Computed values

| Formula | Method | Remark | Rate per path of hopping along the step's foot (25 °C) [s⁻¹] | Rate per path of hopping along the step's foot (100 °C) [s⁻¹] | Rate per path of hopping along the step's foot (250 °C) [s⁻¹] | Rate per path of hopping along the step's foot (400 °C) [s⁻¹] |
|---|---|---|---|---|---|---|
| one Ir adatom at the A step of Os(0001), the step with a square microfacet | transition-state theory on RPBE with r2SCAN+rVV10's prefactor | the same calculation in r2SCAN+rVV10 missed its lab check on barriers | 7.4e-11 | 2.9e-06 | 0.49 | 390 |